Crystal  Symmetry  Case  Theory  Remark  Result  measured
diamond (carbon)  -  phosphorus–carbon defect pair (P_C–C_i)  HSE06 hybrid DFT  shallow levels aren't counted  highest thermodynamically stable charge state 2 e  -
monoclinic zirconium trisulfide (ZrS3)  P21/m  arsenic substitutional on sulfur (AsS), at (0.03, 0.25, 0.83) on a 2e lattice site  r2SCAN+rVV10 with HSE06 band edges  -  0–0 transition energy for hole capture starting from charge state -1 1.32 eV; Franck–Condon shift for hole capture at charge -1 0.27 eV; average phonon energy for hole capture in charge state -1 32 meV; lower bound on the Huang–Rhys factor S for hole capture in charge state -1 8.4; ΔEb (classical, nonradiative hole capture, q = -1) 1.04 eV; photoluminescence peak energy for radiative recombination of a valence-band hole with the defect in charge state -1 1.05 eV  -
Bi6Ti3TeO18  P1  Te vacancy, in the growth that favours it most  r2SCAN with HSE06 band edges  -  E_f(q = +4, EF = E_VBM) 2.41 eV; E_f(q = +3, EF = E_VBM) 3.75 eV; E_f(q = 0, EF = E_VBM) 6.79 eV; E_f(q = -1, EF = E_VBM) 7.53 eV; E_f(q = -2, EF = E_VBM) 8.92 eV; E_f(q = -3, EF = E_VBM) 10.63 eV  -
triclinic C2H10Ga2Ge4N2O12  P-1  (1 -2 0) face, top layer 2 O, then 2 H  r2SCAN+rVV10  -  surface formation energy 0.75 J/m^2  -
orthorhombic SrY2S4  Pnma  -  r2SCAN meta-GGA  -  hull distance 0.0 meV/atom; cohesive energy 5.58 eV atom⁻¹; D_calc 3.79 g cm⁻³  density = 3.82 g/cm³ (orthorhombic, X-ray density)
monoclinic HfO2  P21/c  S on O's site next to interstitial F  r2SCAN meta-GGA  S_O–F_i(+6) can rearrange into a lower defect; S_O–F_i(+6) may not be converged; S_O–F_i can rearrange into a lower defect; the host may rearrange around S_O(+6); S_O(+6) may not be converged; the host may rearrange around F_i(0); F_i can rearrange into a lower defect  association energy (energy cost of separating the pair) for S_O (q = +6) + F_i (q = 0) → (S_O–F_i) (q = +6) 1.88 eV  -
Ti0.641Zr0.359S2  P-3m1  randomly substituted solid solution  HSE06 hybrid DFT  -  calculated min. direct gap 1.56 eV; calculated band-gap bowing -0.27 eV  -
triclinic C18H20Cu2I2N2O4S2  P-1  -  r2SCAN+rVV10  -  shortest Cu–I bond length 2.64 Å  -